First-principles data

At the r2SCAN+rVV10 level, a (001) slab of IrNi (I41/amd) (t_film = 9.3 Å) shows a work function Φ of 5.4 eV. At the DFT (PBEsol) level, the (100) surface of PtTe5 (P2/m) (5.1 Å film) shows a surface formation energy of 0.3 J m⁻². According to DFT (PBEsol), a slab model of the (100) surface of K2PdS2 (thickness ≈ 9 Å) has a cell length a of 7.009 Å, a b lattice parameter of 9.334 Å, a mean nearest-neighbour distance of 2.586 Å and a thickness t measured between outermost atomic centres of 7.635 Å. According to DFT (PBEsol), Sc6RuTe2 (P-62m) has a formation enthalpy of -0.8 eV/atom. At the v2-sregTM level, Zr4Fe2As3 (Amm2) shows a DOS near E_F (about ±0.4 eV) of 0.608 states/eV per atom, a DOS spin polarization near E_F of -23.77 % and a maximum local spin moment of 2.010 μ_B. At the evGW0@r2SCAN level, ScVP2O8 (C2/m) shows a calculated band gap E_g of 4.0 eV. According to r2SCAN meta-GGA, a Zr substitutional on vanadium (Zr_V) in gurimite (barium orthovanadate) (1/4 substitution) has a cell spin magnetic moment of 1 μ_B and a maximum local spin moment of 0.413 μ_B. According to TASK, HfSnS4 (C2/m) has a calculated largest eigenvalue gap in the neighborhood of the Fermi level of 0.959 eV and a calculated energy separation between the highest filled and lowest empty states of 0.959 eV. According to TM, a neutral Li vacancy defect (VLi) in Cs2Li2ThSe4 (C2/m) (27-atom supercell) has a calculated largest eigenvalue gap in the neighborhood of the Fermi level of 2.021 eV and a calculated energy separation between the highest filled and lowest empty states of 0.000 eV. According to r2SCAN meta-GGA, an Au substitutional on Ni (AuNi) in L12 Ni3Fe (Pm-3m) (1/24 substitution) has a DOS near E_F (about ±0.4 eV) of 0.636 states/eV per atom, a DOS spin polarization near E_F of -58.14 %, a cell spin magnetic moment of 41.65 μ_B and a maximum local spin moment of 3.234 μ_B. According to SevenNet-0 (machine-learned potential), MnPd8 (I4/mmm) has an incompressibility of 139 GPa. At the rev-vdW-DF2 level, a Bi substitutional on Ti (BiTi) in Ti2GeO6 (P42/mnm) (1/8 substitution) (remark: doubtful) shows a cell spin magnetic moment of 0.327 μ_B and a maximum local spin moment of 0.058 μ_B.